* intermetallic ScTaRu2 [Fm-3m]: r²SCAN G-modulus 111 GPa, Young's modulus 286 GPa